Task: estimate the PBEsol ΔSCF on r2SCAN+rVV10 geometries result for an S atom (bonded to 3 Ru of the surface) of adsorbed atomic S on Ru(0001) surface with a 1/4 ML p(2×2) oxygen adlayer in hcp hollow sites (adsorption density 0.99 nm⁻²).
Answer: core-level S 2p3/2 binding energy (from the Fermi level, calibrated to one measured line) 161.65 eV